First-principles data

1. Al2NP in P3m1, +1% biaxial strain in the (0001) plane: PBEsol volume 15.1 Å3/atom
2. Li4SnCO6 in C2, at 16 GPa: r2SCAN volume 8.9 Å3/atom
3. MgAgP in P-62m: LDA incompressibility 97 GPa
4. Sn2Pb5Si in P3m1, trigonal: LDA electronic density of states near the Fermi level (within about 0.2 eV) 0.242 states/eV per atom
5. Ta3VO10 in Pm, +3.6% biaxial strain in the (001) plane, other dimensions held: LDA mean in-plane stress (negative in compression) 12.23 GPa
6. SrMgGe in F-43m, cubic: vdW-DF-cx lowest zone-center optical phonon frequency (negative if imaginary) 165.3 cm-1
7. HfMoS2Te2 in P3m1, -1.6% biaxial strain in the (0001) plane: LDA electronic density of states near the Fermi level (within about 0.2 eV) 0.443 states/eV per atom
8. Cd4S2SeTe in Cm, +1.5% uniaxial strain along [010]: Stillinger-Weber (force field) volume 27.9 Å3/atom
9. Cs2ZrBr3I3 in R3m, rhombohedral: HSE06@PBE theoretical bandgap 3.25 eV
10. CuPt-ordered Ga2PAs, +1% isotropic strain within the (0001) plane: MACE-MPA-0 (machine-learned potential) energy relative to the unstrained structure 2.148 meV/atom, mean in-plane stress (negative in compression) 1.528 GPa
11. InGaS2, free-standing 2D crystal, under an in-plane biaxial strain of -1%: optB86b-vdW effective mass of electrons 0.23 m_0
12. Li2GaAlGe2 in R3m, rhombohedral: PBEsol (remark: without LO-TO splitting) highest Γ-point phonon frequency 378 cm-1
13. Y2MnSe4 in Fd-3m, cubic, keeping the Y2ZnSe4 lattice: HSE06 total magnetic moment per atom 0.71 μB/atom
14. InTe in P-6m2, hexagonal, +0.75% isotropic strain within the (0001) plane: PBE+D3(BJ) (0001) out-of-plane strain -0.576 %
15. Mg2ZnO3 in P-3m1, trigonal: LDA (VWN) effective mass of electrons 0.31 m_0
16. Mo2Ti3N5 in Immm, orthorhombic: LDA (remark: doubtful: it includes the strain energy of another functional's geometry) ΔEf -1.54 eV/atom
17. Sn2Si3C5 in R3m: PET-OMAD-S (machine-learned potential) lowest zone-center optical phonon frequency (negative if imaginary) 75.47 cm-1
18. Cd3SeTe2 in P3m1, +1% uniaxial strain along [0001]: r2SCAN energy relative to the unstrained structure 0.548 meV/atom, uniaxial stress (tension positive) 0.586 GPa
19. Al3As2Sb in P3m1, trigonal: PET-MAD-S 1.6 (machine-learned potential) volume 25.0 Å3/atom
20. LaAgZn in P-6m2, +1% uniaxial strain along [11-20]: PBE volume 24.0 Å3/atom
21. PtSe2, sheet: SCAN theoretical bandgap 1.69 eV
22. Co3NiSi8 in C2/m: r2SCAN d_min(Co–first shell) 2.285 Å, longest Co–neighbour distance in the first coordination sphere 2.313 Å
23. SrCaTi2O6 in Imm2, orthorhombic: r2SCAN volume 11.6 Å3/atom
24. TiW in P21/m, monoclinic, +1.5% isotropic strain within the (001) plane: PBEsol longest W–neighbour distance in the first coordination sphere 3.247 Å, (001) out-of-plane strain -1.703 %
25. Nb2ZrTiO8 in P-42m, tetragonal: SevenNet-l3i5+D3(BJ) (machine-learned potential) (remark: without LO-TO splitting) highest Γ-point phonon frequency 659 cm-1
26. rutile SnO2, [001] axis strained uniaxially by +3%: PBEsol lattice parameter along the a axis 4.722 Å, c-axis length 3.313 Å, ρ 6.776 g/cm³, average distance from each atom to its closest neighbor 2.051 Å, d_min(O–first shell) 2.051 Å, longest O–neighbour distance in the first coordination sphere 2.098 Å; vs experiment: unstrained SnO2 (P42/mnm): a = 4.72, c = 3.17 Å; unstrained SnO2 (tetragonal, P42/mnm): density = 6950 kg/m³, or 6.95 g/cm³ (293 K)
27. Te in Pm-3m, cubic, shear strain of +4.5% between the [110] and [001] directions: PBEsol (remark: doubtful: the differences between the cells may be largely numerical noise or rounding) electronic density of states near the Fermi level (within about 0.2 eV) 0.578 states/eV per atom
28. Zn2SiO4 in I4/mmm: rigid-ion Morse (force field) lowest zone-center optical phonon frequency (negative if imaginary) -143.9 cm-1
29. Hg2STe in P3m1, trigonal: PET-OMAD-S (machine-learned potential) stiffness matrix element C44 5.05 GPa, Poisson's ratio νH in the Hill approximation 0.418, vL (polycrystal) 2.717 km s⁻¹, transverse acoustic velocity vT in polycrystalline form 1.021 km s⁻¹, θD from elastic constants 111.2 K
30. LuBi2FeO6 in R3, rhombohedral: PBE0 theoretical bandgap 4.00 eV
31. Li2ClF in P4/mmm, tetragonal, +3% axial strain along [100] at fixed cross-section: PBE theoretical direct band gap 6.513 eV
32. LuDyFe4 in F-43m, cubic, -1.2% isotropic strain within the (001) plane: PBEsol ρ 10.83 g/cm³, average distance from each atom to its closest neighbor 2.598 Å, d_min(Dy–first shell) 2.886 Å, longest Dy–neighbour distance in the first coordination sphere 3.034 Å, (001) out-of-plane strain 1.376 %